DFT results

third transition state in the aqueous cleavage of the Nb-N bond of NbO(OH)2-NHNbO(OH)2 (a cluster model of the oxidised surface of a nitride of Nb) by H2O2 (keeping its O-O bond), 3 further explicit waters, etchant at 1 mol/L, a path on which the metal first binds the new group; at this point: Nb-N breaks and H transfer by B3LYP-D4/C-PCM -> internuclear distance of the scissile Nb–N bond to the leaving group 2.588 Å, modulus of the imaginary frequency ω$_{i}$ 552 1/cm